DFT results

* Hf2SSe3 [Pm, monoclinic], 2D sheet, 2 monolayers: LDA EA 5.39 eV